Ga-Zn-O in the amorphous phase (Ga:Zn at. ratio 1:5), O atom (bonded to 4 Zn at 1.91 to 2.10 Å), undefected host, quenched structure no. 1 | r2SCAN (remark: such values missed their lab check; a learned potential made the glass) | C_Q(¹⁷O): 2.82 MHz | EFG asymmetry parameter η: 0.56
gas-phase dissociative electron attachment e⁻ + GeH(NMe2)2 → Ge(NMe2)2⁻ + H | PBE0-D3(BJ)//ωB97X-D3(BJ) (remark: not checked against measurements) | thermodynamic threshold (T = 0 K): 1.23 eV
gaseous Zn(iPr)2⁺, doublet, cation of: diisopropylzinc | ωB97X-D3(BJ) | zero-point energy correction: 5.013 eV
near-surface H migration away from the bulk at Al-terminated θ-CuAl₂(001), least strongly bound atom of the H adlayer (9.6 nm⁻², 7 per cell), from its lowest-energy site within 2.15 Å below the surface to its lowest-energy adsorption site, other adatoms remaining on the surface | BEEF-vdW on rescaled rev-vdW-DF2 geometries (remark: not checked against measurements; the saddle leads to a state with another adatom moved) | overall energy barrier without zero-point correction: 0.37 eV
BHCl* → BCl* + H* on W(110) | harmonic transition-state theory on rev-vdW-DF2 (remark: this method missed its lab check on barriers) | log10 of the forward rate coefficient in s⁻¹ at 200 °C: 11.2 | log10 of the forward rate coefficient in s⁻¹ at 300 °C: 11.5 | log10 of the forward rate coefficient in s⁻¹ at 400 °C: 11.7 | log10(k_rev/s⁻¹) at 300 °C, per site at unit coverages: 9.3
the aqueous equilibrium [CrCl(H2O)5]²⁺ ⇌ [CrCl(OH)(H2O)4]⁺ + H⁺ | ωB97M-V/C-PCM//B3LYP-D4 with no outer waters and a literature proton hydration energy (remark: the same calculation in ωB97M-V/SMD missed its lab check) | acidity constant pK_a at 25 °C: -7.4
electron-attachment-induced cleavage of vapor-phase AlFCl into neutral AlCl and the atomic fluorine anion | CCSD(T)//ωB97X-D3(BJ) (remark: not checked against measurements) | thermodynamic threshold (T = 0 K): 1.29 eV
gaseous Ga(PH3)⁻, triplet, anion of: (phosphine)gallium | B2GP-PLYP-D3(BJ)//ωB97X-D3(BJ) (remark: the singlet is spin-contaminated, so the true gap is probably about twice this) | singlet–triplet electronic energy gap (ES − ET): 0.13 eV
clean Ru(0001), surface Ru atom (bonded to H and 9 Ru; level with the adsorbate-free surface's top heavy atom; one of 2 alike) beside reacted SiH2(NHtBu)2 (split into C8H21N2Si (on Ru) and H (on Ru)), coverage = 0.63/nm2 | PBEsol ΔSCF on r2SCAN+rVV10 geometries (remark: its lab check passed, but had no case like this; other products may be lower) | Ru 3d5/2 core-level binding energy relative to EF (calibrated against one experimental peak): 279.68 eV | EB(Ru 3d5/2) − EB(substrate Ru 3d5/2): -0.31 eV
InGaZnO₄ in the R3m structure with 11.1% Ta occupancy of the Ga positions (dopant density 1.4×10²¹ cm⁻³), crystalline, Ga and Zn in distinct layers, ordered neutral dopants, lattice constants fixed at pristine r2SCAN values, SOC neglected | HSE06 on r2SCAN geometries (remark: this method missed its lab check) | optical bandgap increase with EF raised rigidly in the undoped host bands to give the same electron count: 1.902 eV | optical effective mass m*_opt from rigidly filling the undoped host's conduction band with as many electrons: 0.619 m0 | unscreened plasma frequency ħω_p (rigid-band model of the undoped host, same electron density): 2.46 eV
cubic IrSn₂ [Fm3̄m, no. 225], structure optimized with r2SCAN | HSE06 + Boltzmann transport with a constant mean free path (remark: the same calculation in r2SCAN missed its lab check) | apparent charge-carrier density from the modulus of the mean Hall constant at 295 K: 1.96 ×10²² cm⁻³ | Hall mobility per nm of mean free path at 295 K: 2.60 cm² V⁻¹ s⁻¹
BN [F-43m], O on N's site, charge +1, atom: B with 3 N at 1.53 Å and 1 O at 1.65 Å, 1.6 Å from the defect | r2SCAN ΔSCF (remark: such values missed their lab check, which had only other elements) | B 1s core-level binding energy shift from the defect-free crystal: 1.66 eV | initial-state contribution to the B 1s core-level shift relative to the perfect crystal: 1.57 eV | core-hole screening component of the boron 1s XPS chemical shift vs. the defect-free crystal: 0.09 eV
Si–O bond cleavage in SiF₃-OSi(NH₂)₃ (silicon oxynitride cluster model) by H2O in aqueous solution, associative reaction in pure water with 3 more waters included explicitly | ωB97M-V/C-PCM//B3LYP-D4 (remark: this method missed its lab check) | Gibbs free energy change for forming the third intermediate (adduct) from the isolated reactants at 25 °C: 26.9 kJ mol⁻¹ | ΔG‡ of TS4 (Si–O bond scission) measured from the separated reactants at 25 °C: 29.4 kJ mol⁻¹ | Gibbs free energy of the product complex relative to the separated reactants at 25 °C: -19.8 kJ mol⁻¹
a-In–Ga–Zn–O with cation ratio In:Ga:Zn = 2:2:1, O atom (of a hydroxyl; neighbours In at 2.17 Å (which has 6 O), In at 2.24 Å (6 O), In at 2.28 Å (6 O); H at 0.988 Å; 0.99 Å from the defect) at interstitial H (charge +1; as a hydroxyl; nearest metals In at 2.3 Å, Ga at 2.6 Å, In at 2.6 Å, In at 2.7 Å and Ga at 2.9 Å) | HSE06 ΔSCF on r2SCAN geometries (remark: a learned potential made the glass; without the cell's charged background, about 0.2 eV higher per unit of positive charge) | ΔEB(O 1s) with respect to the pristine-film O average: 1.22 eV
Si-on-C substitutional center near the interface of SiO₂ with the polar basal planes of 4H-SiC, interface 2: SiO₂ on the (0001̄) C-polar face of 4H-SiC, site 3.0 Å into the 4H-SiC, 4 Si neighbours | HSE06 (remark: one site in one model; this method missed its lab check) | defect effective U parameter centered on charge state 0: 3.25 eV | defect effective U parameter centered on charge state -1: -0.57 eV
Au cluster with 3 atoms on a free-standing MoS₂ single layer containing V_S at one in 16 top S sites, lowest-energy isomer identified, without surface reaction | PBEsol (remark: the same calculation in r2SCAN+rVV10 missed its lab check) | ΔE per atom relative to bulk metal: 0.96 eV | energy released per atom on forming the adsorbed cluster from free gas-phase atoms (positive if exothermic): 2.78 eV